Calculations on Ra₂TiSnO₆ (space group No. 225) with G0W0 from r²SCAN yield a calculated band gap by G0W0 to which the spectrum is moved of 4.52 eV and a calculated band gap by G0W0 of 4.52 eV.